Simulation summary

| compound | space group | system | method | remark | electronic density of states near the Fermi level (within about 0.2 eV) [states/eV per atom] |
|---|---|---|---|---|---|
| ZrRuSi | P-62m | +6.75% shear strain between [1-100] and [11-20] | SCAN | - | 0.412 |
| NbSi₃C₃Sn | P3m1 | - | LDA | - | 0.459 |
| ScNi₂Si₂ | I4/mmm | - | r2SCAN | - | 0.642 |
| SnMoO₅ | Amm2 | at 15 GPa | r2SCAN+D3(BJ) | doubtful | 0.120 |